Q: What does PET-OMat-S (machine-learned potential) give for ZrScPSe (#160)?
A: The elastic constant C44 is 66.30 GPa, the VRH Poisson's ratio is 0.267, the polycrystalline longitudinal sound velocity is 5.764 km s⁻¹, the polycrystalline shear wave velocity is 3.248 km s⁻¹ and the Debye temperature from elastic constants is 397.6 K.

Task: estimate the PET-OMat-S (machine-learned potential) result for InMo4GeC2 (#187).
Answer: elastic constant C44 101.2 GPa, VRH Poisson's ratio 0.303, polycrystalline longitudinal sound velocity 5.697 km s⁻¹, polycrystalline shear wave velocity 3.031 km s⁻¹ and Debye temperature from elastic constants 417.4 K

Task: estimate the r²SCAN result for Al4Pd3Mn (#123) (remark: doubtful).
Answer: elastic constant C44 97.95 GPa, VRH Poisson's ratio 0.324, polycrystalline longitudinal sound velocity 5.550 km s⁻¹, polycrystalline shear wave velocity 2.834 km s⁻¹ and Debye temperature from elastic constants 390.5 K

Q: What does GGA-PBEsol give for CsCuO (I4/mmm)?
A: The elastic constant C44 is 4.48 GPa, the VRH Poisson's ratio is 0.350, the polycrystalline longitudinal sound velocity is 2.811 km s⁻¹, the polycrystalline shear wave velocity is 1.352 km s⁻¹ and the Debye temperature from elastic constants is 157.6 K.

Q: What does PET-OMat-S (machine-learned potential) give for SnInAg3AuNi6 (#156)?
A: The elastic constant C44 is 28.89 GPa, the ω_max(Γ) of the simulation cell is 280.3 cm-1, the Ni6AuAg3In2–Ni6AuAg3Sn2 mixing energy (P3m1 endmembers as reference) is 0.642 meV atom⁻¹, the VRH Poisson's ratio is 0.353, the polycrystalline longitudinal sound velocity is 4.118 km s⁻¹ and the polycrystalline shear wave velocity is 1.963 km s⁻¹.

Task: estimate the SevenNet-l3i5 (machine-learned potential) result for Os2SrO6 (#162).
Answer: elastic constant C44 26.20 GPa, VRH Poisson's ratio 0.341, polycrystalline longitudinal sound velocity 4.085 km s⁻¹, polycrystalline shear wave velocity 2.004 km s⁻¹ and Debye temperature from elastic constants 275.5 K

Task: estimate the PET-OMat-S (machine-learned potential) result for Au4VHf (#123).
Answer: elastic constant C44 65.85 GPa and VRH Poisson's ratio 0.346

Task: estimate the GGA-PBEsol result for Zn2Cd2KAs3 (#166).
Answer: elastic constant C44 13.49 GPa, VRH Poisson's ratio 0.279, polycrystalline longitudinal sound velocity 3.631 km s⁻¹, polycrystalline shear wave velocity 2.012 km s⁻¹ and Debye temperature from elastic constants 232.1 K

Task: estimate the PET-OMat-S (machine-learned potential) result for Pb2AcNaS4 (#139).
Answer: elastic constant C44 17.25 GPa, VRH Poisson's ratio 0.273, polycrystalline longitudinal sound velocity 3.679 km s⁻¹, polycrystalline shear wave velocity 2.057 km s⁻¹ and Debye temperature from elastic constants 226.7 K

Task: estimate the r²SCAN result for Pt7Cr (#225).
Answer: elastic constant C44 83.56 GPa, maximum atom-resolved spin moment 3.443 μB and VRH Poisson's ratio 0.373

Task: estimate the MACE-MPA-0 (machine-learned potential) result for CoLaGe2Si (#42).
Answer: elastic constant C44 61.46 GPa, VRH Poisson's ratio 0.281, polycrystalline longitudinal sound velocity 5.188 km s⁻¹, polycrystalline shear wave velocity 2.864 km s⁻¹ and Debye temperature from elastic constants 361.4 K

Q: What does Stillinger-Weber (force field) give for ordered Cd0.25Hg0.75S0.5Te0.5 (#160)?
A: The elastic constant C44 is 17.66 GPa, the VRH Poisson's ratio is 0.341, the polycrystalline longitudinal sound velocity is 3.204 km s⁻¹, the polycrystalline shear wave velocity is 1.574 km s⁻¹ and the Debye temperature from elastic constants is 171.1 K.

Q: What does PET-OMat-S (machine-learned potential) give for Ru4W (#87)?
A: The elastic constant C44 is 204.7 GPa, the ω_max(Γ) of the simulation cell is 191.0 cm-1, the VRH Poisson's ratio is 0.276, the polycrystalline longitudinal sound velocity is 5.972 km s⁻¹, the polycrystalline shear wave velocity is 3.323 km s⁻¹ and the Debye temperature from elastic constants is 454.0 K.

Q: What does PET-OMat-S (machine-learned potential) give for Ag2Co3 (#156)?
A: The elastic constant C44 is 27.01 GPa and the VRH Poisson's ratio is 0.359.

Task: estimate the r²SCAN result for Sr2AuP (R3m).
Answer: elastic constant C44 15.13 GPa, VRH Poisson's ratio 0.282, polycrystalline longitudinal sound velocity 3.245 km s⁻¹, polycrystalline shear wave velocity 1.789 km s⁻¹ and Debye temperature from elastic constants 187.2 K

Q: What does SevenNet-l3i5 (machine-learned potential) give for Ga2PtBa (#166)?
A: The elastic constant C44 is 14.89 GPa, the VRH Poisson's ratio is 0.372, the polycrystalline longitudinal sound velocity is 3.266 km s⁻¹, the polycrystalline shear wave velocity is 1.474 km s⁻¹ and the Debye temperature from elastic constants is 170.1 K.

Q: What does r²SCAN give for CsRb2K2LiBi2 (R-3m)?
A: The elastic constant C44 is 1.93 GPa, the Rb3K2LiBi2–Cs3K2LiBi2 mixing energy (R-3m endmembers as reference) is -3.232 meV atom⁻¹ and the VRH Poisson's ratio is 0.308.

Q: What does GGA-PBEsol give for LuFrS2 (#166)?
A: The elastic constant C44 is 28.37 GPa, the VRH Poisson's ratio is 0.242, the polycrystalline longitudinal sound velocity is 3.528 km s⁻¹, the polycrystalline shear wave velocity is 2.058 km s⁻¹ and the Debye temperature from elastic constants is 225.3 K.

Task: estimate the PET-MAD-S 1.6 (machine-learned potential) result for Y8C3N (#166).
Answer: elastic constant C44 10.95 GPa, VRH Poisson's ratio 0.286, polycrystalline longitudinal sound velocity 4.345 km s⁻¹, polycrystalline shear wave velocity 2.379 km s⁻¹ and Debye temperature from elastic constants 278.6 K

Task: estimate the PET-OMAD-S (machine-learned potential) result for AlInNSb (#156).
Answer: elastic constant C44 14.43 GPa, VRH Poisson's ratio 0.391, polycrystalline longitudinal sound velocity 4.062 km s⁻¹, polycrystalline shear wave velocity 1.719 km s⁻¹ and Debye temperature from elastic constants 208.4 K

Task: estimate the MACE-MPA-0 (machine-learned potential) result for InRuMg2 (#194).
Answer: elastic constant C44 25.97 GPa, VRH Poisson's ratio 0.336, polycrystalline longitudinal sound velocity 4.395 km s⁻¹, polycrystalline shear wave velocity 2.183 km s⁻¹ and Debye temperature from elastic constants 269.2 K

Q: What does SevenNet-l3i5 (machine-learned potential) give for Bi2ZnSc6 (#189)?
A: The elastic constant C44 is 29.32 GPa, the VRH Poisson's ratio is 0.336, the polycrystalline longitudinal sound velocity is 3.898 km s⁻¹, the polycrystalline shear wave velocity is 1.936 km s⁻¹ and the Debye temperature from elastic constants is 224.6 K.

Q: What does SevenNet-0 (machine-learned potential) give for Sr4Mg3 (I4/mmm)?
A: The elastic constant C44 is 7.87 GPa, the VRH Poisson's ratio is 0.282, the polycrystalline longitudinal sound velocity is 3.232 km s⁻¹, the polycrystalline shear wave velocity is 1.780 km s⁻¹ and the Debye temperature from elastic constants is 172.2 K.

Q: What does PET-OMat-S (machine-learned potential) give for FeVTa2 (#123)?
A: The elastic constant C44 is 67.65 GPa, the VRH Poisson's ratio is 0.347, the polycrystalline longitudinal sound velocity is 4.664 km s⁻¹, the polycrystalline shear wave velocity is 2.257 km s⁻¹ and the Debye temperature from elastic constants is 306.0 K.

Q: What does PET-OMat-S (machine-learned potential) give for Cu2NiRh (#119)?
A: The elastic constant C44 is 96.33 GPa, the VRH Poisson's ratio is 0.343, the polycrystalline longitudinal sound velocity is 5.172 km s⁻¹, the polycrystalline shear wave velocity is 2.531 km s⁻¹ and the Debye temperature from elastic constants is 367.5 K.

Task: estimate the PET-OMat-S (machine-learned potential) result for Nb5CrMn4 (P4/mmm).
Answer: elastic constant C44 59.26 GPa, VRH Poisson's ratio 0.326, polycrystalline longitudinal sound velocity 6.104 km s⁻¹, polycrystalline shear wave velocity 3.101 km s⁻¹ and Debye temperature from elastic constants 423.4 K

Task: estimate the GGA-PBEsol result for Ga2PtMg6 (#189).
Answer: elastic constant C44 29.87 GPa, VRH Poisson's ratio 0.284, polycrystalline longitudinal sound velocity 4.361 km s⁻¹, polycrystalline shear wave velocity 2.395 km s⁻¹ and Debye temperature from elastic constants 297.5 K

Task: estimate the PET-OMAD-S (machine-learned potential) result for Bi2ZnZr6 (#189).
Answer: elastic constant C44 59.14 GPa, ω_max(Γ) of the simulation cell 250.1 cm-1, VRH Poisson's ratio 0.301, polycrystalline longitudinal sound velocity 4.274 km s⁻¹, polycrystalline shear wave velocity 2.281 km s⁻¹ and Debye temperature from elastic constants 270.5 K

Q: What does GGA-PBEsol give for tetragonal HfO2?
A: The elastic constant C44 is 30.18 GPa and the VRH Poisson's ratio is 0.333.
When HfO2 (phase not stated) is measured, the Poisson's ratio is 0.2.

Q: What does PET-MAD-S 1.6 (machine-learned potential) give for Sn3Rh2 (#194)?
A: The elastic constant C44 is 62.22 GPa, the VRH Poisson's ratio is 0.339, the polycrystalline longitudinal sound velocity is 4.245 km s⁻¹, the polycrystalline shear wave velocity is 2.095 km s⁻¹ and the Debye temperature from elastic constants is 256.1 K.

Task: estimate the MACE-MPA-0 (machine-learned potential) result for SnCuZr (#186).
Answer: elastic constant C44 90.11 GPa, VRH Poisson's ratio 0.252, polycrystalline longitudinal sound velocity 5.135 km s⁻¹, polycrystalline shear wave velocity 2.958 km s⁻¹ and Debye temperature from elastic constants 366.5 K

Task: estimate the PET-OMat-S (machine-learned potential) result for GaPt2Mg (#194).
Answer: elastic constant C44 33.34 GPa, VRH Poisson's ratio 0.364, polycrystalline longitudinal sound velocity 3.880 km s⁻¹, polycrystalline shear wave velocity 1.793 km s⁻¹ and Debye temperature from elastic constants 233.2 K